Crystal	Space group	System	Theory	Remark	Result
MoZrS₄	Cmmm	at 3 GPa	GFN1-xTB (tight binding)	-	volume 20 Å3/atom
Cu₃NbS₂O₂	Cmm2	-	DFT (r2SCAN)	-	ΔEf -0.9 eV/atom
HfGeSi₂O₈	P3m1	-	r2SCAN+rVV10	-	average electron effective mass 0.66 mₑ
K6CSe	P-6m2	-	DFT-PBE	doubtful: it includes the strain energy of another functional's geometry	ΔEf 0.3 eV/atom